{"compound": "cubic TiRu(100) on a tetragonal FeF2(110) substrate", "method": "r2SCAN+rVV10", "remark": "this method failed a lab check: work of separation", "W_sep [J m⁻²]": 2.48}
{"compound": "orthorhombic Rb2Se3(010) on an orthorhombic GeSe(001) substrate, fit 2", "method": "r2SCAN+rVV10", "W_sep [J m⁻²]": 0.321, "shortest nearest-neighbour distance across the interface [angstrom]": 2.73, "interfacial dipole shift [eV]": -1.50}